Computed values

When Mg3Sc2Os (P4/mmm) is calculated with r2SCAN+SOC, the V/N is 21.0 A^3/atom.
When SnGe (P3m1) is calculated with r2SCAN-L, the V/N is 29.5 A^3/atom.